Simulation summary

1. rock-salt titanium carbide: r2SCAN, for its lowest face surface energy 1.78 J/m², workfunction ϕ 4.61 eV; vs measured: work function = 3.35 eV (apparent (Richardson) work function, thermionic emission)
2. hexagonal Hf5 Sn4 (P63/mcm): r2SCAN, for its lowest face surface energy 1.37 J/m², workfunction ϕ 4.19 eV
3. trigonal scandium tellurate (Sc2TeO6) (P321): r2SCAN, for its lowest face surface energy 1.31 J/m²
4. tetragonal ditantalum silicide (Ta2Si) (I4/mcm): r2SCAN, for its lowest face surface energy 2.66 J/m², workfunction ϕ 4.08 eV
5. zircon scandium vanadate: r2SCAN, for its lowest face surface energy 0.60 J/m², surface IP 7.88 eV
6. orthorhombic B1 Co1 Mo1 (Pnma): r2SCAN, for its lowest face surface energy 3.26 J/m², workfunction ϕ 4.92 eV
7. tetragonal Rh2 Si2 Y1 (I4/mmm): r2SCAN, for its lowest face surface energy 1.68 J/m², workfunction ϕ 3.74 eV
8. cubic perovskite BaNbO3 (Pm-3m): r2SCAN, for its lowest face surface energy 1.27 J/m²